Calculated properties

compound  symmetry  system  measured  method  remark  surface energy [J/m^2]
PtCoGe2  Pmn21  (100) surface, t_film = 5.4 Å  -  revPBE  doubtful: it includes the strain energy of another functional's geometry  1.26
ordered RuNiSi0.5Ge0.5  P3m1  (11-20) surface, t_film = 8.2 Å  -  PET-OMat-S (machine-learned potential)  -  1.55
TiGeSb  P4/nmm  (100) surface, t_film = 3.7 Å  -  SevenNet-0 (machine-learned potential)  -  0.84
CrMnTe2  P-3m1  (10-10) surface, 10.6 Å film  -  MACE-MPA-0 (machine-learned potential)  -  0.37
PbGe3  P3m1  (11-20) surface, 10.5 Å film  -  DFT (r2SCAN)  doubtful: it includes the strain energy of another functional's geometry  0.68
Cd2MgC3N6  C2/m  (010) surface, t_film = 5.2 Å  -  DFT (PBEsol)  -  0.54
MoGeSi  I4mm  (110) surface, t_film = 4.6 Å  -  DFT (PBEsol)  -  2.11
hcp cadmium metal  -  (0001) surface, t_film = 13.2 Å  Cd (phase not stated): mean surface energy 0.675 J/m² (563 to 573 K)  DFT (PBEsol)  -  0.34
TiGeSi  P2/c  (001) surface, t_film = 12.1 Å  -  PET-OMat-S (machine-learned potential)  -  1.52
CuLaSrO4  I4mm  (100) surface, t_film = 5.7 Å  -  SevenNet-l3i5 (machine-learned potential)  -  1.04
Na4IrO4  I4/m  (001) surface, 7.0 Å film  -  PW91  doubtful: it includes the strain energy of another functional's geometry  0.52
Ga2SrH2  P-3m1  (11-20) surface, t_film = 8.9 Å  -  SevenNet-0 (machine-learned potential)  -  0.53
beta-TaNO  -  (001) surface, t_film = 7.6 Å  -  SCAN  doubtful: it includes the strain energy of another functional's geometry  1.73
TiTa  Pm-3m  (110) surface, t_film = 6.9 Å  -  DFT (PBE)  -  1.95
niobium iron antimonide half-Heusler  -  (110) surface, t_film = 10.5 Å  -  DFT (r2SCAN)  doubtful: it includes the strain energy of another functional's geometry  2.13
zirconium disilicide (ZrSi2)  Fddd  (110) surface, t_film = 4.4 Å  -  PET-OMAD-S (machine-learned potential)  -  1.91